(01-12)-oriented InF₃ surface, ligand transfer F* + Al(C2H5)3 → C2H5* + AlF(C2H5)2, which hands C2H5 to a top In atom (originally bonded to 6 F), 1.17 nm² cell / r2SCAN+rVV10 (remark: not checked against measurements) / E(most strongly bound state found) − E(separated reactants): -3.31 eV / ΔEr from the lowest-energy bound state found to the separated products: 2.74 eV
reaction Ru(acac)2(CO)* → Ru(acac)(CO)* + acac* on Al/Ru-terminated RuAl(110), acac: acetylacetonate / harmonic transition-state theory on optB88-vdW//rev-vdW-DF2 (remark: the same calculation in rev-vdW-DF2 missed its lab check on barriers) / log10 of the rate constant of the forward reaction in s⁻¹ at 200 °C: 10.4 / log10 of the rate constant of the forward reaction in s⁻¹ at 300 °C: 10.8 / log10 of the rate constant of the forward reaction in s⁻¹ at 400 °C: 11.2 / lg(k_rev/s⁻¹) at 300 °C, site-normalised, unit coverages: 7.7
amorphous InGaZnO₄ generated with a cooling rate of 3 K/ps, In atom (neighbours O at 2.09, 2.10, 2.11 and 2.18 Å; nearest metal In at 3.24 Å; 2.22 Å from the defect) with the most spin in its sphere at an O vacancy with one H 2.8 Å away (charge 0; as H on metal; the missing O was bonded to 1 Ga and 3 Zn; the metals nearest to the vacant site are Zn at 1.9 Å, In at 2.2 Å, Zn at 2.6 Å, Zn at 2.7 Å and Zn at 3.1 Å) / LAK on r2SCAN geometries (remark: not checked against measurements; a learned potential made the glass; it may ionize in a larger cell; the isotropic part lacks core polarization; this form is never the stable one in HSE06) / ¹¹⁵In isotropic hyperfine coupling constant: 1599 MHz / ¹¹⁵In hyperfine interaction along the principal axis of weakest coupling: 1551 MHz / principal value of A(¹¹⁵In) with the second-largest magnitude: 1553 MHz / ¹¹⁵In hyperfine coupling tensor principal component (largest in magnitude): 1693 MHz
SiO₂-capped Si₀.₇₅Ge₀.₂₅(001) pseudomorphically strained to silicon, Ge atom (bonded to 3 Si at 2.40 to 2.55 Å; 2.0 Å from the defect's centre; 7.3 Å into the Si0.75Ge0.25 from the interface) at a Ge vacancy (charge 0; 6.3 Å into the Si0.75Ge0.25 from the interface) in a stack / r2SCAN ΔSCF on HSE06 geometries (remark: atoms' shifts narrowly missed their lab check; one small model of the interface; the alloy is an ordered stand-in; not converged with the cell's size) / Ge 2p binding energy minus its average over interior sites of the Si₀.₇₅Ge₀.₂₅ without the defect: -0.31 eV
reaction of Sn(OH)₃Cl with H₂O to form Sn(OH)₄ and HCl in the gas phase / ωB97M-V//ωB97X-D3(BJ) / Eckart κ(T) for the highest transition state at T = 100 °C: 1 / Eckart κ(T) for the highest transition state at T = 200 °C: 1 / Eckart κ(T) for the highest transition state at T = 300 °C: 1 / Eckart κ(T) for the highest transition state at T = 400 °C: 1
clean rutile SnO₂(110) slab, ordered monolayer of the thiol C11H24S (R-SH → RS* + H*, R = undecyl, H* on a surface anion) / BEEF-vdW on rev-vdW-DF2 geometries (remark: not checked against measurements; sensitive to the slab's thickness; a small difference, which magnifies errors) / reaction energy per additional molecule as coverage goes from 2.33 to 3.11 nm⁻² (negative if favourable): -1.3 eV / reaction energy per additional molecule as coverage goes from 3.11 to 4.66 nm⁻² (negative if favourable): -0.3 eV
VN (space group P-6m2), Si migration by the vacancy mechanism, on V's site, paired with a vacancy of V / RPBE on r2SCAN geometries (remark: not checked against measurements; a structure wasn't relaxed in its final electronic state) / solute–vacancy binding energy (positive = attractive): 0.80 eV
amorphous In-Ga-Zn-O (In:Ga:Zn = 2:1:3), O atom (bonded to 4 In; 3.67 Å from the defect) at an O vacancy (charge 0; the missing O was bonded to 1 In and 2 Zn; nearest metals Zn at 1.2 Å, In at 1.8 Å, Zn at 2.5 Å, Zn at 3.3 Å and Zn at 3.3 Å) / HSE06 on r2SCAN geometries (remark: such values missed their lab check; a learned potential made the glass) / oxygen-17 quadrupolar coupling C_Q: -3.68 MHz
amorphous SiO₂ with 4.1 OH/nm², band of the Si-O stretch of OH bonded to Si (the lower in wavenumber of 2 such; 2 modes per cell) at the reacting site after the step O-H* + SiMe3(OEt) → O-SiMe2(OEt)* + CH4, 1.5 nm² cell / rev-vdW-DF2 (remark: such values missed their lab check in r2SCAN+rVV10; one small patch, and a learned potential made the glass; the product may have lower forms) / intensity-weighted centroid of the harmonic frequencies: 925 cm^-1
bare Ru(0001), O atom (bonded to C, and to Ru of the surface; one of 4 alike) of intact adsorbed dicobalt hexacarbonyl tert-butylacetylene, coverage 0.63 per nm² / RPBE ΔSCF on r2SCAN+rVV10 geometries (remark: not checked against measurements; partly dissociated, with a bond stretched by over 18%) / ΔEB(O 1s) + Φ(adsorbate-free surface), relative to gaseous Co2(CO)6(HC≡CtBu), O bonded to C: -3.69 eV
YAG (Y₃Al₅O₁₂), substitutional Ni on the Y site (Ni(Y)) / DD-RSH-CAM (remark: this method missed its lab check on levels) / ZPL position for electron capture by a center of charge 0: 5.53 eV / lattice reorganization energy λ (e⁻ capture, initial q = 0): 1.61 eV / mean phonon energy ħω for electron capture at q = 0: 66 meV / lower bound on the Huang–Rhys factor S for electron capture in charge state 0: 24.6 / classical NMP barrier (e⁻ capture, initial charge state 0): 2.37 eV / vertical emission energy for radiative electron capture by the 0 state: 3.91 eV
alpha-GaN, Cu interstitial (Cuᵢ), charge +1 / r2SCAN + T-matrix (remark: not checked against measurements; the defect's scattering is probably a little low; a charged defect's resonance can depend on the cell's size) / frequency of the lowest phonon-scattering resonance, sharp or broad, determined from scattering phase shifts: 2.7 THz